Crystal & Space group & Case & Method & Remark & Highest phonon wavenumber at q = 0 (without LO–TO splitting) [cm⁻¹] \\
\hline
ScZnIn & F-43m & - & SevenNet-l3i5 (machine-learned potential) & without LO-TO splitting & 189 \\
Al7P2As2Sb3 & I-4m2 & - & PET-MAD-S 1.6 (machine-learned potential) & without LO-TO splitting & 418 \\
LiO2Cl & Cmcm, #63 & at 2 GPa & HSE06+D3 & without LO-TO splitting & 899 \\
In4N3As & Pm, #6 & - & PET-OMat-S (machine-learned potential) & without LO-TO splitting & 496 \\
MgLaAg2Zn2 & P-3m1, #164 & - & r2SCAN & without LO-TO splitting & 207 \\
SnGe3S8 & P-4 & - & PBEsol & without LO-TO splitting & 404 \\
Ta2VMo & Fm-3m, #225 & - & BLYP & without LO-TO splitting & 222 \\
La2Ga3Ge & Pmm2, #25 & - & PBEsol & without LO-TO splitting & 270 \\
SrN2 (strontium diazenide) & C2/c, #15 & - & HSE06 & without LO-TO splitting & 1659 \\
Ga5AlP4Sb2 & Pmm2 & +1.5% biaxial strain in the (001) plane & PBEsol & without LO-TO splitting & 399 \\
NbMo2 & Cmme, #67 & - & PBEsol & without LO-TO splitting & 261 \\
ordered Ti0.5Zr0.5Mo2 & F-43m, #216 & - & MACE-MPA-0 (machine-learned potential) & without LO-TO splitting & 230 \\
NbB4 & Immm, #71 & - & PBEsol & without LO-TO splitting & 822 \\
MgBeGe2P4 & I-4, #82 & +2% biaxial strain in the (110) plane, other dimensions held & PET-OMAD-S (machine-learned potential) & without LO-TO splitting & 506 \\
Ru2Ge3 & P-4c2, #116 & -1.5% biaxial strain in the (001) plane & PBEsol & without LO-TO splitting & 341 \\
Ti2Se & P63/mmc & - & MACE-MPA-0 (machine-learned potential) & without LO-TO splitting & 263 \\